We ran LAK on r2SCAN geometries on an In atom (bonded to 6 O; 3.15 Å from the defect) at interstitial H (charge +1; as a hydroxyl; nearest metals Ga at 2.4 Å, Zn at 2.5 Å, Zn at 2.7 Å, Zn at 2.8 Å and Ga at 3.0 Å) in amorphous InGaZnO4 (a-InGaZnO4) (remark: such values missed their lab check, which had only other elements; a learned potential made the glass) and found that its nuclear quadrupole interaction constant C_Q(¹¹⁵In) is -89 MHz.

When an In atom (bonded to 5 O and 1 H; to 6 O without the defect; 2.15 Å from the defect) at interstitial H (charge -1; as H on metal; nearest metals In at 1.8 Å, In at 2.1 Å, In at 2.9 Å, In at 2.9 Å and In at 3.2 Å) in amorphous In-Ga-Zn oxide (In:Ga:Zn = 10:1:1) is calculated with LAK on r2SCAN geometries (remark: such values missed their lab check, which had only other elements; a learned potential made the glass; usually not the lowest form at this charge), the nuclear quadrupole interaction constant C_Q(¹¹⁵In) is 175 MHz.